Computed values

| compound | space group | observed | functional | remark | static permittivity |
|---|---|---|---|---|---|
| Al9Si2O16(BO3) | Cm | - | DFT (r2SCAN) | - | 6.7 |
| Rb3Mn2Cl7 | I4/mmm | - | r²SCAN+U+rVV10 and HSE06 | - | 7.7 |
| potassium pentafluorotellurate(IV) | Pbcm | - | DFT (r2SCAN) | - | 4.4 |
| stannic selenide | R-3m | SnSe2 (P-3m1): static permittivity 10 (along c, infrared reflectivity) | r²SCAN and r²SCAN+rVV10 | - | 15.1 |
| RhGeS | P2_1 | - | DFT (r2SCAN) | - | 27.8 |
| In2GaF5 | C2/c | - | r²SCAN and r²SCAN+rVV10 | - | 21.7 |
| MnNbO3 | P-1 | - | r²SCAN+U and HSE06 | - | 17.0 |
| PtN2S2 | C2/m | - | r²SCAN and r²SCAN+rVV10 | - | 7.2 |
| ordered Ga0.5Al0.5As0.5P0.5 | R3m | - | DFT (r2SCAN) | - | 11.1 |
| Rb2Ca2Si3O9 | Pc | - | DFT (r2SCAN) | - | 6.7 |
| MnH2P2O7 | C2/c | - | r²SCAN+U and HSE06 | - | 6.8 |
| CsNO2 | P3121 | - | DFT (r2SCAN) | - | 6.3 |
| MgNb2O4 | Pbcm | - | DFT (r2SCAN) | has imaginary modes | 13.1 |
| Na2ZrGe2O7 | P-1 | - | DFT (r2SCAN) | - | 11.7 |
| Y3O4Cl | Cmcm | - | DFT (r2SCAN) | - | 17.1 |
| ordered Mg0.75Cd0.25S | P-43m | - | DFT (r2SCAN) | - | 6.8 |